We ran WC on ordered Ba₀.₅Ca₀.₅SrZnBi₂ (space group Cm) (remark: doubtful: it includes the strain energy of another functional's geometry) and found that its formation energy referenced to the Cmc21 phases of BaSrZnBi₂ and CaSrZnBi₂ is 2.697 meV per atom.